DFT-HSE06 predicts that the Hf-Y pair (Hf_Zr–Y_Zr) in monoclinic ZrO2 (charge +1, spin 1, about C1 symmetry, nucleus: Zr with 7 O at 2.09 to 2.18 Å, 2.18 Å from the atom with the most spin) (remark: the isotropic part is numerically unsure by about 3 MHz; the isotropic part lacks core polarization) has a principal ⁹¹Zr hyperfine value (smallest in size) of 11.8 MHz, a principal ⁹¹Zr hyperfine value (middle in size) of 12.1 MHz and a principal ⁹¹Zr hyperfine value (largest in size) of 12.6 MHz.
DFT-HSE06 predicts that the F-Y pair (F_O–Y_Hf) in ordered Hf0.5Zr0.5O2 in Pc (polar orthorhombic phase, Hf and Zr in alternate (001) planes, charge -1, spin 1/2, on the O site with 1 Hf and 2 Zr at a mean 2.11 Å, about C1 symmetry, nucleus: Zr with 7 O at 2.07 to 2.21 Å, 3.31 Å from the atom with the most spin) (remark: hardly checked against measurements for such a metal; this charge is never the stable one; much of the isotropic part may be the PAW potential's error; the isotropic part is numerically unsure by about 3 MHz; the orbital term is left out, and may be large; the isotropic part lacks core polarization) has a principal ⁹¹Zr hyperfine value (smallest in size) of 11.9 MHz, a principal ⁹¹Zr hyperfine value (middle in size) of 20.0 MHz and a principal ⁹¹Zr hyperfine value (largest in size) of 23.7 MHz.